BN [F-43m], C on N's site, charge 0, spin 1/2, about C3v symmetry, nucleus: B with 3 N at 1.53 to 1.54 Å and 1 C at 1.74 Å, 1.74 Å from the atom with the most spin; r2SCAN on HSE06 geometries (remark: in a test radical the isotropic part was over 25% off the all-electron value); ¹¹B isotropic HFCC 33.8 MHz; A_dip(¹¹B) (A∥ = A_iso + 2A_dip) 16.0 MHz
4H-SiC [P63mc], B on Si's site next to interstitial C, 4H polytype, charge 0, spin 1/2, on the hexagonal site of Si, about Cs symmetry, nucleus: B with 3 C at 1.46 to 1.58 Å, part of the defect, 1.46 Å from the atom with the most spin; r2SCAN on HSE06 geometries (remark: in a test radical the isotropic part was over 25% off the all-electron value); ¹¹B isotropic HFCC -26.9 MHz; A_dip(¹¹B) (A∥ = A_iso + 2A_dip) -1.58 MHz
diamond cubic Si [Fd-3m], B on Si's site next to Pt on Si's site, charge 0, spin 1/2, about C3v symmetry, nucleus: B with 3 Si at 2.06 to 2.07 Å and 1 Pt at 2.16 Å, part of the defect and with the most spin; r2SCAN on HSE06 geometries (remark: in a test radical the isotropic part was over 25% off the all-electron value); ¹¹B isotropic HFCC 36.5 MHz; A_dip(¹¹B) (A∥ = A_iso + 2A_dip) 15.7 MHz
m-HfO₂, Hf-site B (B_Hf), charge 0, spin 1/2, about C1 symmetry, nucleus: B with 3 O at 1.37 to 1.40 Å and 1 Hf at 2.54 Å, part of the defect, 3.39 Å from the atom with the most spin; r2SCAN on HSE06 geometries (remark: in a test radical the isotropic part was over 25% off the all-electron value); ¹¹B isotropic HFCC -0.03 MHz; A_dip(¹¹B) (A∥ = A_iso + 2A_dip) 0.50 MHz
sinoite (Si₂N₂O), Si-site B paired with an O vacancy (B_Si–V_O), charge 0, spin 1/2, about C1 symmetry, nucleus: B with 3 N at 1.47 to 1.48 Å, part of the defect, 3.75 Å from the atom with the most spin; DD-PBE0 on HSE06 geometries; ¹¹B isotropic HFCC -0.33 MHz; A_dip(¹¹B) (A∥ = A_iso + 2A_dip) 0.68 MHz; ¹¹B quadrupolar coupling constant CQ 3.40 MHz; Voronoi spin population of the atom 0.023 electrons
alpha-quartz SiO₂ [P3₂21, no. 154], Si-site B paired with Si-site P (B_Si–P_Si), charge +1, spin 1/2, about C1 symmetry, nucleus: B with 4 O at 1.39 to 1.51 Å, part of the defect, 1.47 Å from the atom with the most spin; DFT-HSE06 (remark: in a test radical the isotropic part was over 25% off the all-electron value); ¹¹B isotropic HFCC -18.9 MHz; A_dip(¹¹B) (A∥ = A_iso + 2A_dip) -2.45 MHz